Simulation summary

At the DFT (r2SCAN) level, YScTa2O8 [P2] shows a mean distance from Y to its 8 nearest neighbours of 2.445 Å and a mean distance from Sc to its 8 nearest neighbours of 2.389 Å.
At the hybrid DFT (HSE06) level, Y₂TaNbO₈ [C2] shows a mean distance from Y to its 8 nearest neighbours of 2.358 Å.
According to DFT (PBEsol), Ce₂YCd₉ [Immm] has a mean distance from Y to its 8 nearest neighbours of 3.046 Å.
At the DFT (r2SCAN) level, M-YTaO4 [C2/c] shows a mean distance from Y to its 8 nearest neighbours of 2.363 Å.